rutile TaO2: theory against experiment

Density: lab: 10 g/cm³ (tetragonal, 298 K); 9950 kg/m³, or 9.95 g/cm³ | calculated: DFT-HSE06 10.09 g/cm³; DFT-PBE 9.839 g/cm³; r²SCAN+rVV10 10.12 g/cm³; DFT-r2SCAN 10.06 g/cm³; DFT-PBEsol 10.1 g/cm³; DFT (LDA) 10.26 g/cm³; optB86b-vdW 9.98 g/cm³
Lattice constant c: lab: 3.065 Å (tetragonal); 3.06 Å (rutile) | calculated: DFT-PBEsol 2.851 Å; DFT-r2SCAN 2.852 Å; DFT (LDA) 2.842 Å; DFT-PBE 2.879 Å
Lattice constant a: lab: 4.709 Å (tetragonal); 4.71 Å (rutile) | calculated: DFT (LDA) 4.915 Å; DFT-r2SCAN 4.968 Å; DFT-PBEsol 4.957 Å; DFT-PBE 4.997 Å